Computed values

CaRhBi in Pnma, (010) surface, 7.0 Å film / DFT (PBEsol) / electron work function: 3.71 eV
Bi2Te3-type In2Te3 in R-3m, free-standing 2D crystal, 3-layer / DFT (LDA) / electron work function: 5.54 eV
Ge2Pd7Sc, (100)-oriented film, thickness: approx. 8 Å, indexing: ordered cell, substitution: Pt for outermost Pd / DFT (PBEsol) / electron work function: 4.99 eV
Se4SnV, free-standing 2D crystal / mBEEF / electron work function: 6.06 eV
orthorhombic AlBTa in Cmcm, (100)-oriented surface, thickness t = 8.2 Å / HISS / electron work function: 4.58 eV
tetragonal CoTi2Zn in P4/mmm, (110)-oriented surface, thickness t = 4.2 Å / hybrid DFT (HSE06) / electron work function: 4.37 eV
HfNb2Mo8 in C2/m, (100) surface, 7.8 Å film / vdW-DF3-opt1 / electron work function: 4.13 eV
SrNi3Ge2 in P63/mmc, (10-10) surface, 3.5 Å film / DFT (r2SCAN) / electron work function: 4.38 eV
tetragonal GeYZr in P4/nmm, (100)-oriented surface, thickness t = 8.3 Å / vdW-DF-cx / electron work function: 2.73 eV
monoclinic AsIrSb in P21/c, (110)-oriented surface, thickness t = 8.5 Å / optB86b-vdW / electron work function: 4.71 eV
tetragonal MgSc4Zr in P4/mmm, (110)-oriented surface, thickness t = 11.3 Å / r2SCAN-L / electron work function: 3.08 eV
Al4Fe3Mn2, (10-10)-oriented film, with a thickness of about 14 Å, orientation given in the ordered crystal's own axes / DFT (PBEsol) / electron work function: 4.24 eV